Computed values

With LAK on r²SCAN geometries, we obtain for an O atom (bonded to 2 Ga and 2 Zn; to 2 Ga and 1 Zn without the defect; 3.19 Å from the defect) at an O vacancy (charge 0; the missing O was bonded to 1 In and 2 Ga; nearest metals Ga at 1.6 Å, In at 1.7 Å, Ga at 2.5 Å, Zn at 3.0 Å and Ga at 3.5 Å) in reduced-density amorphous InGaZnO4 (ρ = 5.53 g cm⁻³) (remark: such values missed their lab check; a learned potential made the glass) a ¹⁷O quadrupolar coupling constant C_Q of 3.55 MHz.